DFT results

At the r2SCAN+rVV10 level, an isolated slab with 5 metal-atom layers built from bulk P21/c ZrO₂ in the (111) orientation (with 1 × (O added as a peroxide) on each face per 49 Å² cell) (remark: not checked against measurements) shows a surface stress along the 7.33 Å cell edge (tensile positive) of 2.12 N/m, a surface stress τ transverse to the 7.33 Å unit-cell edge (τ > 0 tensile) of 3.61 N/m and an absolute shear surface stress along the 7.33 Å lattice vector of 0.41 N/m.